Compound & Space group & System & Method & Remark & Result \\
\hline
tetragonal NpSbSe & P4/nmm & - & DFT (r2SCAN) & - & mean density of states in a window of roughly ±0.2 eV centred on E$_{F}$ 0.165 states/eV per atom; spin polarization near the Fermi level 84.04 %; maximum local spin moment 3.758 μB \\
trigonal ordered Ba$_{0.5}$Sr$_{0.5}$InP & P$\bar{3}$m1 & lattice fixed to that of BaSrAg$_{2}$P$_{2}$ & DFT (PBEsol) & - & computed band gap 0.0 eV \\
TiBi & P63/mmc & started as P63/mmc & MACE-MPA-0 (machine-learned potential) & - & ΔE relative to the CsCl-type structure -86.95 meV atom⁻¹ \\
wurtzite magnesium telluride & P6$_{3}$mc & - & TASK & - & m$_{h}$* (harmonic average over directions) 0.613 m0 \\
tetragonal CsClF & I4/mmm & - & DFT (r2SCAN) & doubtful & m$_{h}$* (harmonic average over directions) 4.807 m0 \\
rhombohedral Sn$_{3}$CdS$_{4}$ & R$\bar{3}$m & lattice fixed to that of CdSn$_{3}$Se$_{4}$ & DFT (r2SCAN) & - & average nearest-neighbor distance 2.954 Å; S-site bond length averaged over the 6 nearest neighbours 2.973 Å \\
orthorhombic HfCs$_{2}$O$_{3}$ & Cmce & - & DFT (PBEsol) & - & energy difference ΔE with respect to the P21/c phase -19.71 meV atom⁻¹ \\
triclinic C$_{7}$H$_{5}$NO$_{5}$ & P$\bar{1}$ & +0.75% equibiaxial strain in (001) & HSE06+D3 & - & computed minimum direct band gap 3.660 eV \\